## Sr2GeO4 (strontium orthogermanate) [Fddd, no. 70]
GLLB-SC results
calculated electronic band gap: 7.00 eV

## CsCr5Se8 [C2/m, no. 12]
r2SCAN results
remark: doubtful
calculated electronic band gap: 0.42 eV

## Cu4Hg2SiGeS8 [Amm2, no. 38]
HSE06 results
calculated electronic band gap: 1.38 eV

## Cd4MgSTe4 [Cm]
r2SCAN results
calculated electronic band gap: 1.30 eV

## Pd2Au2In3Sn [Pmm2, no. 25], fixed Ni2Au2In3Sn cell
PBEsol results
calculated electronic band gap: 0.00 eV

## In3VO7 [R3m]
HSE06 results
calculated electronic band gap: 4.27 eV

## C2F6Se [P21/m, no. 11], P = 1.5 GPa
HSE06+D3 results
calculated electronic band gap: 4.38 eV

## Ag8SF6 [R-3, no. 148]
r2SCAN results
calculated electronic band gap: 0.31 eV

## VPt [P4/nmm], on the lattice of VNi
PBEsol results
calculated electronic band gap: 0.00 eV

## PdAs2O6 [P-31m], +0.5% biaxial strain in the (10-10) plane
optB88-vdW results
calculated electronic band gap: 0.00 eV

## Li4In2Al2Se3S5 [P1, no. 1]
ωB97X results
calculated electronic band gap: 8.13 eV

## NbW2Mo8 [C2/m, no. 12], -2.4% equibiaxial strain in (010)
HSE06 results
calculated electronic band gap: 0.00 eV

## Zr2SnC (zirconium tin carbide) [P63/mmc, no. 194], fixed Zr2GeC cell
r2SCAN results
calculated electronic band gap: 0.00 eV

## RhCo7 [P-6m2, no. 187]
PBEsol results
calculated electronic band gap: 0.00 eV

## MgHf2N [R3m, no. 160]
HSE06 results
calculated electronic band gap: 0.00 eV

## Co3AuSn2 [P-3m1, no. 164], spin polarization neglected
r2SCAN results
calculated electronic band gap: 0.00 eV

## As2SeS2O2 [C2/c, no. 15]
HSE06+D3(BJ) results
calculated electronic band gap: 1.78 eV

## Na5HCl4 [I4/mmm, no. 139]
PBE0 results
calculated electronic band gap: 5.51 eV

## Pb5SnZnSe7 [R3m], +2% uniaxial strain along [0001], other dimensions held
BEEF-vdW results
calculated electronic band gap: 0.57 eV

## La2InO2 [I4/mmm, no. 139], -1.6% equibiaxial strain in (001)
r2SCAN+SOC results
calculated electronic band gap: 0.00 eV

## CrV2CN2 [I4/mmm, no. 139]
PBEsol results
remark: not the ground state
calculated electronic band gap: 0.00 eV

## LaYbSe2S [Cmc21], +2.25% uniaxial strain along [010], other dimensions held
HSE06 results
remark: 4f levels left out
calculated electronic band gap: 1.35 eV

## Na5CoSeO2 [P4/mmm, no. 123]
PBEsol results
calculated electronic band gap: 0.76 eV

## TaNiB [Cmcm, no. 63], P = 4 GPa
BEEF-vdW results
calculated electronic band gap: 0.00 eV

## TiNi4S4 [I-42m, no. 121]
WC results
calculated electronic band gap: 0.00 eV

## Ba2UPbO6 [Fm-3m, no. 225]
HSE06 results
calculated electronic band gap: 2.72 eV

## SrMgSn2Se4 [Cmmm, no. 65], ε_biax = +3% in the (100) plane, all other strains zero
PBEsol results
calculated electronic band gap: 0.00 eV

## CsCoC4O4 [I-4, no. 82], -1.5% equibiaxial strain in (001)
HSE06 results
calculated electronic band gap: 4.96 eV

## Lu3TiO [Pm-3m, no. 221]
r2SCAN results
calculated electronic band gap: 0.00 eV

## UO3 [P212121]
r2SCAN+SOC results
calculated electronic band gap: 1.78 eV
experiment: UO3 (phase not stated): band gap 2.3 eV

## B4N2AsSb [P-4m2, no. 115]
HSE06 results
calculated electronic band gap: 0.00 eV

## HfSi2 (hafnium disilicide) [P6222, no. 180]
LDA results
calculated electronic band gap: 0.00 eV
experiment: HfSi2 (Cmcm): band gap 0 eV (metallic, no gap)